First-principles data

At the r2SCAN level, ReW₃SiN₃ in P3̄m1, no. 164 shows a magnetic moment of 0.00 μB per atom.

At the r2SCAN level, SrCaMgIrO6 in P1 shows a magnetic moment of 0.00 μB per atom.

At the r2SCAN level, In₂W₃Hf₃ in P4/mmm, no. 123 shows a magnetic moment of 0.00 μB per atom.

According to HSE06, Pb₂K₂O₃ in I2₁3, no. 199 has a magnetic moment of 0.00 μB per atom.